formula, system, theory, remark, Ec − ε(-/+) [eV]
low-density amorphous InGaZnO4 (5.53 g/cm³) with one O atom replaced by Cl, "at an O site with original In–O bond lengths of 2.14, 2.18, 2.25 and 2.26 Å", HSE06 (relaxed in HSE06), "a learned potential made the glass; not checked against measurements; one site in one model; the ion has left its site, so it's more like an interstitial near a neutral vacancy", -0.35